According to PBE, potassium mercury arsenide (KHg4As3) (P4/mmm, no. 123) has an electronic DOS in a window of about ±0.2 eV centered on the Fermi energy of 0.359 states/eV per atom.
At the r²SCAN level, cobalt silver tin antimonide (CoAgSnSb) (Pmn2_1, no. 31) shows an electronic DOS in a window of about ±0.2 eV centered on the Fermi energy of 0.394 states/eV per atom, a DOS spin polarization near EF of 11.41 % and a largest local spin magnetic moment μ_spin of 1.273 μ_B.
According to r2SCAN+rVV10, platinum chromium oxide (PtCrO2) (R-3m, no. 166) (remark: not the ground state; doubtful) has an electronic DOS in a window of about ±0.2 eV centered on the Fermi energy of 0.120 states/eV per atom.
At the LDA level, RhAl intermetallic (P3m1, no. 156) shows an electronic DOS in a window of about ±0.2 eV centered on the Fermi energy of 0.608 states/eV per atom.
According to SCAN, Ba3Ge2SiSn3 (R32, no. 155) has an electronic DOS in a window of about ±0.2 eV centered on the Fermi energy of 0.441 states/eV per atom.
At the r²SCAN level, HfNb4C2N3 (R-3m) shows an electronic DOS in a window of about ±0.2 eV centered on the Fermi energy of 0.390 states/eV per atom.
At the LDA level, cubic Laves phase Cu2Mg (at 15 GPa) shows an electronic DOS in a window of about ±0.2 eV centered on the Fermi energy of 0.403 states/eV per atom.
According to PBE, Pt5Ni3 (Cmm2) has an electronic DOS in a window of about ±0.2 eV centered on the Fermi energy of 1.581 states/eV per atom, a DOS spin polarization near EF of -51.06 % and a largest local spin magnetic moment μ_spin of 0.871 μ_B.